Computed values

crystal; space group; case; method; remark; result
monoclinic CoNi2Au3Sn6(100) slab; #12; 19.0 Å film; HSE03; doubtful: it includes the strain energy of another functional's geometry; E_surf 1.15 J m-2
rhombohedral Au2Cu3InSn6; #148; neutral Cu vacancy (next to 1 Au, 1 In and 6 Sn), 24-atom cell, from the pure elements; HSE06 hybrid DFT; doubtful: it includes the strain energy of another functional's geometry; formation enthalpy 0.20 eV
Ti5VIr6; Immm; (001) surface, 18.2 Å film; MS1; doubtful: it includes the strain energy of another functional's geometry; E_surf 2.81 J m-2
triclinic ordered ReSe0.5Te1.5; #2; neutral Se vacancy, 36-atom cell, from the pure elements; HSE06 hybrid DFT; doubtful: it includes the strain energy of another functional's geometry; formation enthalpy 3.77 eV